Calculated properties

Holes in PtZrSi [No. 62] was studied in HSE06 + spin-orbit coupling, where its Seebeck coefficient at room temperature and a carrier concentration of 1e+18 cm⁻³ equals -20 μV K⁻¹, its Seebeck coefficient at room temperature and a carrier concentration of 1e+19 cm⁻³ equals -19 μV K⁻¹, its Seebeck coefficient at room temperature and a carrier concentration of 1e+20 cm⁻³ equals 1 μV K⁻¹ and its Seebeck coefficient at room temperature and a carrier concentration of 1e+21 cm⁻³ equals 51 μV K⁻¹.
Within r²SCAN + spin-orbit coupling, holes in Bi2Sr2O2Te3 [No. 12] (remark: The undoped crystal's own electrons and holes change the coefficient by 10 μV/K or more up to 10¹⁹ per cm³ at 900 K, and the second set's often at heavier doping and lower temperature too. Those values hang on the gap, and on giving electrons and holes the same relaxation time. r2SCAN usually makes a gap too narrow. HSE06 gives these bands a gap of 0.84 eV) is found to have a Seebeck coefficient at room temperature and a carrier concentration of 1e+18 cm⁻³ of 419 μV K⁻¹, a Seebeck coefficient at room temperature and a carrier concentration of 1e+19 cm⁻³ of 240 μV K⁻¹, a Seebeck coefficient at room temperature and a carrier concentration of 1e+20 cm⁻³ of 106 μV K⁻¹ and a Seebeck coefficient at room temperature and a carrier concentration of 1e+21 cm⁻³ of 35 μV K⁻¹.